An Ar_i center in cuprite dicopper oxide was studied in DD-RSH-CAM (remark: this charge state isn't settled), where its nearest-neighbour Ar–Cu distance, charge state 0 equals 2.43 Å.